Simulation summary

Ge(100)-(2×1), with one H on each dimer atom, after replacing 3.1 H per nm² by Br (1.28 nm² cell) was studied in HSE06//r2SCAN+rVV10 (remark: r2SCAN+rVV10 missed its lab check on level shifts), where its shift of the vacuum level from the unmodified surface (against the potential deep in the slab) equals 0.97 eV.